Computed values

rev-vdW-DF2 predicts that the band of the rock of CH3 bonded to Si (mixed with the antisymmetric Si-C stretch of CH3 bonded to Si; the 2nd highest in wavenumber of 3 such; 2 modes per cell) at the reacting site after the step O-H* + SiMe3(NMe2) → O-SiMe3* + HNMe2 on dried amorphous SiO2 surface exposing strained silicon atoms and bearing 1.4 free OH groups per square nanometer (A_cell = 1.5 nm²) (remark: such values missed their lab check in r2SCAN+rVV10; one small patch, and a learned potential made the glass; the product may have lower forms) has a harmonic wavenumber (intensity-weighted mean) of 748 cm-1.
transition-state theory on optB88-vdW//r²SCAN+rVV10 predicts that the reaction HfI4 → HfI3* + I* on amorphous HfO2 film surface with an areal OH density of 6.7/nm² (10 Pa gas pressure, 1.19 nm² cell) (remark: r2SCAN+rVV10 missed its lab check on sticking probabilities; one patch of a glass that a learned potential made; the product can fall back, so it assumes a further step that takes 1 s) has a log10 of the net rate per site in s⁻¹, ignoring competing reactions (150 °C) of -4.7, a log10 of the net rate per site in s⁻¹, ignoring competing reactions (250 °C) of -3.9, a log10 of the net rate per site in s⁻¹, ignoring competing reactions (350 °C) of -3.4 and a log10 of the net rate per site in s⁻¹, ignoring competing reactions (450 °C) of -3.0.
DFT-HSE06 gives near-interfacial oxygen vacancy in the Al2O3/Ge(001) system (lower Ge(001) face, interface 2 with a-Al2O3, site 3.4 Å into the Al2O3, bonded to 3 Al) (remark: one site in one model; one charge is only metastable; a nearby site is lower; a lower state of another sort isn't counted; includes a wider rearrangement of the stack; not converged with the cell's size; a lower structure may be missing; this method missed its lab check) a transition level above valence band of Ge (+2/+1) of 1.13 eV, a transition level below conduction band of Ge (+2/+1) of -0.46 eV, a transition level above valence band of amorphous Al2O3 (+2/+1) of 3.39 eV, a transition level below conduction band of amorphous Al2O3 (+2/+1) of 2.05 eV, a transition level above valence band of Ge (+2/0) of 0.95 eV and a transition level below conduction band of Ge (+2/0) of -0.29 eV.
PBE0-D3(BJ)/SMD//B3LYP-D4 gives the aqueous cleavage of the Si-C bond of Si(OH)3-CH2SiH3 (a cluster model of SiC or SiCO) by HF2⁻ (3 further explicit waters, etchant at 1 mol/L, associative path) (remark: this method missed its lab check; the change with temperature is unreliable) a log10 of the Eyring rate per bond in s⁻¹ (80 °C, 1 mol/L of etchant) of -9.4.
harmonic transition-state theory on RPBE//rev-vdW-DF2 predicts that I* + NH3* → HI* + NH2* on Ru/Si-terminated CsCl-type RuSi(110) has a log10 of the forward rate constant in s⁻¹ (200 °C, per site at unit coverages) of -7.3, a log10 of the forward rate constant in s⁻¹ (300 °C, per site at unit coverages) of -3.9, a log10 of the forward rate constant in s⁻¹ (400 °C, per site at unit coverages) of -1.6 and a log10 of the backward rate constant in s⁻¹ (300 °C, per site at unit coverages) of 10.8.
transition-state theory on optB88-vdW//r²SCAN+rVV10 gives the reaction O-H* + Ru(EtCp)2 → O-Ru(EtCp)* + EtCpH (Ru(EtCp)2 = bis(ethylcyclopentadienyl)ruthenium) on amorphous Ta2O5 film surface with an areal OH density of 4.7/nm² (10 Pa gas pressure, 1.27 nm² cell) (remark: r2SCAN+rVV10 missed its lab check on sticking probabilities; one patch of a glass that a learned potential made; the slab has a lower form) a Arrhenius activation energy of the reaction from the adsorbed state (250 °C) of 1.36 eV, a log10 of the rate constant of the reaction from the adsorbed state in s⁻¹ (250 °C) of -1.6, a log10 of the reverse rate constant in s⁻¹ (250 °C) of 11.0 and a log10 of the reaction probability per collision (250 °C) of -5.8.
rev-vdW-DF2 gives SiH3I adspecies on the Si-terminated (011) surface of IrSi (cell axes b < a < c) (remark: some starts fell apart, so it may be short-lived) a shortest bond from adsorbate I to surface Si of 3.02 Å, a longest Si-H bond length within the adsorbate of 1.53 Å and a Si-I bond length within the adsorbate of 2.50 Å.
transition-state theory on optB88-vdW//r²SCAN+rVV10 (no better than guessing on published processes) predicts that the initial uptake of MoO2Cl2 after the inhibitor acetylacetone (enol) (100 Pa; a full layer wherever it stays) on clean Mo(110) vs. AlN(0001) with 75% of the top-layer Al atoms capped by NH2 and the other 25% by NH3 (at 10 Pa precursor) (remark: r2SCAN+rVV10 missed its lab check on sticking probabilities; first steps on ideal surfaces, not a film's selectivity; the limits are for a further step that takes 1 s or no time; this approach missed its lab check on selectivity; uptake on AlN is rough; uptake on Mo(110) is rough) has a lower limit of log10 of the uptake rate on Mo(110) over that on AlN (250 °C) of -2.8, a lower limit of log10 of the uptake rate on Mo(110) over that on AlN (400 °C) of -2.9, a lower limit of log10 of the uptake rate on Mo(110) over that on AlN (550 °C) of -4.6, a upper limit of log10 of the uptake rate on Mo(110) over that on AlN (250 °C) of 0.1, a upper limit of log10 of the uptake rate on Mo(110) over that on AlN (400 °C) of -0.6 and a upper limit of log10 of the uptake rate on Mo(110) over that on AlN (550 °C) of 0.5.
DFT-r2SCAN gives TaN (P-6m2, no. 187) (structure type WC, [2-1-10] tensile test with a constant 2 GPa equal triaxial tensile prestress, otherwise relaxed, stress and strain zeroed after prestressing) a true tensile stress (at 30% tensile strain) of 61.0 GPa.
rev-vdW-DF2 predicts that the reaction SiI2CH2CHCH2* → CH2CHCH2* + SiI2* on Si-terminated MnP-type RhSi(011) (axes b < a < c) (remark: this method missed its lab check; the barrier may be far too high, as the path may not begin at the reactant's lowest pose) has an activation barrier from the adsorbed reactant of 0.59 eV.
rev-vdW-DF2 gives SiH3 on Si-terminated tetragonal MoSi2(112) a shortest bond from adsorbate Si to surface Si of 2.35 Å and a Si-H bond length within the adsorbate of 1.50 Å.
RPBE + transition-state theory with a kT/h prefactor gives a N3≡Ga• dangling bond near the SiO2/GaN polar-face interfaces (0.7 Å into the GaN from interface 1, the Ga face, (0001), of GaN against SiO2, total charge 0, reaction: Ga• + NH3 → Ga-NH2 + H) (remark: one path at one site in one model; the released atom ends up bonded, not free; not checked against measurements) a log10 of the zero-point-corrected forward rate per second (at 125 °C) of -1.2 and a log10 of the zero-point-corrected forward rate per second (at 400 °C) of 4.8.